DFT results

With r2SCAN, we obtain for ZrBe2N2 (P63/mmc) a computed least direct gap of 1.83 eV. Calculations on Ga5CuS8 (P-42m) with HSE06 yield a computed least direct gap of 2.43 eV and a computed band gap with spin-orbit coupling of 2.26 eV. Experiment gives Ga5CuS8 (amorphous) a band gap of 2.0 eV (film, spray-pyrolysed). Calculations on SrTa2O6 (strontium metatantalate) (Imma) with r2SCAN yield a computed least direct gap of 3.42 eV. In the lab, SrTa2O6 (orthorhombic, Pnma) shows a band gap of 4.4 eV. With HSE06, we obtain for NaMnW2O8 (P-1) a computed least direct gap of 2.95 eV.